First-principles data

* w-AlN, substitutional Si on the N site, charge 0, spin 1/2, about C1 symmetry, nucleus: Si with 4 Al at 2.22 to 2.27 Å, part of the defect and with the most spin: HSE06 (remark: the isotropic part lacks core polarization) ²⁹Si HFC Axx (principal value of smallest magnitude) 73.7 MHz, ²⁹Si hyperfine parameter A2 (principal values ordered by magnitude) 75.0 MHz, ²⁹Si HF tensor principal value Aii (largest in magnitude) -141 MHz
* (001) silicon with Al₂O₃ over an interlayer of SiO₂, O atom (bonded to 1 Si at 1.60 Å and 1 Al at 1.72 Å with an angle of 161°; 2.2 Å into the amorphous SiO2 from the SiO2/Al2O3 interface nearest the channel's upper face) in a stack: HSE06 ΔSCF (remark: atoms' shifts narrowly missed their lab check; one small model of the interface) ΔEB(O 1s) relative to the average inside the amorphous SiO₂ on the upper channel face -0.79 eV
* elementary step CH₂C(C)CH₂* + * → CH₂CC* + CH₂* on Ru(101̄1): rev-vdW-DF2 (remark: not checked against measurements) reaction energy relative to isolated adsorbed species, without coadsorbate interactions -0.06 eV
* wurtzite Al₀.₆₇Sc₀.₃₃N doped with Zn on 12.5% of cation sites and charge-compensated by vacancies on 4.17% of the N sites, stress-free, one quasi-random Al26Sc16Zn6N46 cell: GGA-PBEsol (remark: the same calculation in r2SCAN+rVV10 missed its lab check) squared thickness-mode coupling factor k_t² 23.4 %
* incoming F atom adsorbed on Rh(111) with 9.9 AlF per nm² already on the surface, 1.01 nm² cell: rev-vdW-DF2 (remark: the layer rearranges into a higher form than its reference, and a lower one may exist) nearest surface Rh distance from adsorbate F 2.01 Å
* zinc-blende AlAs (F-43m), B on Al's site, neutral, 1e20 defects/cm³: PBEsol (partly with r²SCAN force constants) + T-matrix and Boltzmann transport (remark: the same calculation in r2SCAN missed its lab check) mode-averaged phonon-defect scattering rate at 0.5 THz with only the interatomic force constants (IFCs) perturbed 0.010 ns⁻¹, mode-averaged phonon-defect scattering rate at 1 THz with only the interatomic force constants (IFCs) perturbed 0.19 ns⁻¹, mode-averaged phonon-defect scattering rate at 1.5 THz with only the interatomic force constants (IFCs) perturbed 1.5 ns⁻¹, mode-averaged phonon-defect scattering rate at 2 THz with only the interatomic force constants (IFCs) perturbed 9.8 ns⁻¹, mode-averaged phonon-defect scattering rate at 3 THz with only the interatomic force constants (IFCs) perturbed 77 ns⁻¹, mode-averaged phonon-defect scattering rate at 4 THz with only the interatomic force constants (IFCs) perturbed 84 ns⁻¹
* gaseous isopropoxodimethylindium (InMe2(OiPr)), In atom (bonded to O and 2 C), isolated molecule: RPBE ΔSCF on r²SCAN+rVV10 geometries (remark: its lab check passed, but lacked some of these elements; its calibration, in a metal, may not carry over) In 3d5/2 CEBE (vs. vacuum, calibrated to one measured line) 450.58 eV
* unimolecular decomposition of LuH₂(g) to LuH(g) and H(g): ωB97M-V//ωB97X-D3(BJ) (remark: not checked against measurements) bond dissociation energy at 0 K 2.22 eV
* O-O dimer formed by self-trapped holes (peroxide, defect charge +2) in an amorphous oxide with cation ratio In:Ga:Zn = 2:1:3, mean over sites at the top of the valence band, Fermi level at the conduction band minimum, against the perfect film: DD-PBE0 (remark: a learned potential made the glass; not checked against measurements, and a related check on crystals missed) defect formation energy, q = +2 3.56 eV
* the second transition state in the aqueous cleavage of the Si-N bond of Si(SiH3)(NH2)2-NHSiH3 (a cluster model of silicon-rich nitride) by OH⁻, 3 further explicit waters, etchant at 1 mol/L, associative path; at this point: Si-N breaks and H transfer: B3LYP-D4/C-PCM Si–N distance to the leaving group 2.015 Å, magnitude of the imaginary vibrational frequency 1075 1/cm
* CNH* → NH* + C* on Al/Co-terminated CoAl(110): optB88-vdW//rev-vdW-DF2 (remark: the same calculation in rev-vdW-DF2 missed its lab check) barrier height from the adsorbed reactant to the transition state 1.10 eV
* O_i in a-In-Zn-O (In:Zn = 5:1), at a site where it rests at charge 0 as a peroxide ion, with O bonded to Zn at 2.05 Å, In at 2.30 Å, In at 2.37 Å, and O bonded to In at 2.12 Å, In at 2.23 Å, In at 2.39 Å: HSE06 (relaxed in HSE06) (remark: a learned potential made the glass; not checked against measurements, and a related check on crystals missed; one site in one model; includes a lasting rearrangement of the glass) effective correlation energy U 0.64 eV